First-principles data

- As2K2Pt in No. 63: G0W0@r²SCAN (with r²SCAN's spin-orbit coupling added) calculated minimum direct band gap (G0W0+SOC) 0.95 eV, calculated energy of the minimum direct gap above E_g in G₀W₀ with SO coupling 0.01 eV
- orthorhombic N5Ta3: G0W0@r²SCAN (with r²SCAN's spin-orbit coupling added) calculated minimum direct band gap (G0W0+SOC) 2.46 eV, calculated energy of the minimum direct gap above E_g in G₀W₀ with SO coupling 0.24 eV
- S8Sc4Si in No. 216: G0W0@r²SCAN calculated minimum direct band gap (G0W0+SOC) 1.81 eV, calculated energy of the minimum direct gap above E_g in G₀W₀ with SO coupling 0.00 eV
- As3Ca3La in No. 161: G0W0@r²SCAN (with r²SCAN's spin-orbit coupling added) calculated minimum direct band gap (G0W0+SOC) 1.74 eV, calculated energy of the minimum direct gap above E_g in G₀W₀ with SO coupling 0.62 eV
- S7Sn2Sr3 in No. 55: G0W0@r²SCAN (with r²SCAN's spin-orbit coupling added) calculated minimum direct band gap (G0W0+SOC) 1.76 eV, calculated energy of the minimum direct gap above E_g in G₀W₀ with SO coupling 0.15 eV
- KSbZn in No. 194: G0W0@r²SCAN (with r²SCAN's spin-orbit coupling added) calculated minimum direct band gap (G0W0+SOC) 1.30 eV, calculated energy of the minimum direct gap above E_g in G₀W₀ with SO coupling 0.00 eV
- ZrSe2S in P21/m: G0W0@r²SCAN (with r²SCAN's spin-orbit coupling added) calculated minimum direct band gap (G0W0+SOC) 1.60 eV, calculated energy of the minimum direct gap above E_g in G₀W₀ with SO coupling 0.11 eV
- ZnSc2Se4 in Fd-3m: G0W0@r²SCAN (with r²SCAN's spin-orbit coupling added) calculated minimum direct band gap (G0W0+SOC) 1.40 eV, calculated energy of the minimum direct gap above E_g in G₀W₀ with SO coupling 0.00 eV
- Na2O13W4 in No. 2: G0W0@r²SCAN (with r²SCAN's spin-orbit coupling added) calculated minimum direct band gap (G0W0+SOC) 4.51 eV, calculated energy of the minimum direct gap above E_g in G₀W₀ with SO coupling 0.23 eV
- Bi2Se3 in No. 12: G0W0@r²SCAN (with r²SCAN's spin-orbit coupling added) calculated minimum direct band gap (G0W0+SOC) 0.69 eV, calculated energy of the minimum direct gap above E_g in G₀W₀ with SO coupling 0.03 eV
- ClLuO in No. 129: G0W0@r²SCAN (with r²SCAN's spin-orbit coupling added) calculated minimum direct band gap (G0W0+SOC) 7.34 eV, calculated energy of the minimum direct gap above E_g in G₀W₀ with SO coupling 0.17 eV
- BeBrF in No. 57: G0W0@r²SCAN (with r²SCAN's spin-orbit coupling added) calculated minimum direct band gap (G0W0+SOC) 8.44 eV, calculated energy of the minimum direct gap above E_g in G₀W₀ with SO coupling 0.00 eV
- BiO4V in No. 14: G0W0@r²SCAN (with r²SCAN's spin-orbit coupling added) calculated minimum direct band gap (G0W0+SOC) 3.13 eV, calculated energy of the minimum direct gap above E_g in G₀W₀ with SO coupling 0.00 eV
- CdHg2S2Se in No. 36: G0W0@r²SCAN (with r²SCAN's spin-orbit coupling added) calculated minimum direct band gap (G0W0+SOC) 0.68 eV, calculated energy of the minimum direct gap above E_g in G₀W₀ with SO coupling 0.00 eV
- Ge5O16Si3 in No. 65: G0W0@r²SCAN (with r²SCAN's spin-orbit coupling added) calculated minimum direct band gap (G0W0+SOC) 5.82 eV, calculated energy of the minimum direct gap above E_g in G₀W₀ with SO coupling 0.00 eV
- B1 AlN: G0W0@r²SCAN calculated minimum direct band gap (G0W0+SOC) 8.00 eV, calculated energy of the minimum direct gap above E_g in G₀W₀ with SO coupling 1.11 eV